Calculated properties

Crystal, Space group, Theory, Result, measured
C7H14F3O3STe2, P-1, r2SCAN+rVV10, V_zz(S) 2.41 ×10²¹ V/m²; asymmetry parameter η of the S EFG tensor 0.02; S NQCC (absolute value) 4.04 MHz; highest S NQR frequency 2.02 MHz, -
CoPd₂Pt, P4/mmm, r2SCAN, unscreened Drude plasma energy 6.64 eV; minimum unscreened plasma energy over polarizations 5.40 eV; lowest-energy plasmon 23.75 eV; −ε_1/ε_2 at 633 nm 0.75; solar absorptance at zero transmittance 26 %; VLT (10 nm film) 20 %, -
ErFe6Ge6, P6/mmm, r2SCAN, second-order elastic constant C11 244 GPa; second-order elastic constant C12 70.2 GPa; second-order elastic constant C13 55.0 GPa; second-order elastic constant C33 328 GPa; second-order elastic constant C44 66.0 GPa, -
CaY₂O₂, I4/mmm, r2SCAN+rVV10, real part of the dielectric function at 633 nm -1.7; imaginary part of the dielectric function at 633 nm 5.1, -
CaMg₅Bi₄, P3̄m1, r2SCAN+rVV10 shifted to the HSE06 gap, computed blueshift of the absorption onset from the bandgap 0.44 eV; direct optical absorption onset E_onset at 10 μm⁻¹ 1.86 eV; α_direct at λ = 589 nm 18 per μm; ideal solar cell efficiency for a 0.5 μm thick absorber with direct absorption only 11.8 %, -
Rb3N2F9, P321, r2SCAN+rVV10, average volume of rubidium atoms by Bader partitioning 27.6 Å3; average volume of nitrogen atoms by Bader partitioning 7.2 Å3; average volume of fluorine atoms by Bader partitioning 16.3 Å3, -
BiI3-type ferric chloride, -, r2SCAN+U+rVV10, bulk/shear modulus ratio 1.69; longitudinal acoustic velocity 3.52 km/s; transverse sound velocity 2.03 km/s; Debye velocity 2.25 km/s; Debye characteristic temperature 235 K; minimum phonon thermal conductivity 0.52 W/mK, "Debye temperature = 225 K (effective value, from Fe-57 recoil-free fraction, Mössbauer Debye-Waller factor)"
C₁₅H₁₅ClN₄O₄, P1̄, r2SCAN+rVV10, 2p orbital population per N atom (occupied states) 2.8; mean energy of the filled nitrogen 2p states measured from the valence band edge -5.13 eV; 3p orbital population per Cl atom (occupied states) 5.0; mean energy of the filled chlorine 3p states measured from the valence band edge -3.54 eV, -
Sr₃Cu₃Zn₈, Immm, r2SCAN, average volume of strontium atoms by Bader partitioning 20.2 Å3; average volume of copper atoms by Bader partitioning 19.0 Å3; average volume of zinc atoms by Bader partitioning 20.2 Å3, -
Ca₉Bi₃N₂, P3̄m1, r2SCAN+rVV10, R at λ = 450 nm 37 %; R at λ = 550 nm 23 %; R at λ = 633 nm 22 %; R at λ = 650 nm 28 %, -
C₁₃H₁₃N₅S, P1̄, r2SCAN+rVV10, average volume of carbon atoms by Bader partitioning 10.0 Å3; average volume of hydrogen atoms by Bader partitioning 5.6 Å3; average volume of nitrogen atoms by Bader partitioning 16.6 Å3; average volume of sulfur atoms by Bader partitioning 33.0 Å3, -
Ni₂CoBr₆, C2/m, HSE06, computed E_g 3.42 eV, -
Ag₅VS₄F₂, Amm2, r2SCAN, second-order elastic constant C11 72.1 GPa; second-order elastic constant C12 49.6 GPa; second-order elastic constant C13 45.2 GPa; second-order elastic constant C22 83.8 GPa; second-order elastic constant C23 59.2 GPa; second-order elastic constant C33 69.8 GPa, -
Ba₂(HF₂)(PF₆)F₂, P1̄, r2SCAN, average volume of barium atoms by Bader partitioning 24.6 Å3; average volume of phosphorus atoms by Bader partitioning 2.1 Å3; average volume of hydrogen atoms by Bader partitioning 0.9 Å3; average volume of fluorine atoms by Bader partitioning 14.9 Å3, -
Cu3Ag, R-3m, r2SCAN, unscreened Drude plasma energy 8.81 eV; minimum unscreened plasma energy over polarizations 8.50 eV; −ε_1/ε_2 at 633 nm 1.7; solar absorptance at zero transmittance 18 %; VLT (10 nm film) 44 %; hyperbolic window width 0.00 eV, -
Rb₂SrGeBr₆, P2₁/c, r2SCAN+rVV10, mean Bader effective charge Q_B of Rb 0.85 e; mean Bader effective charge Q_B of Sr 1.57 e; mean Bader effective charge Q_B of Ge 1.05 e; mean Bader effective charge Q_B of Br -0.72 e, -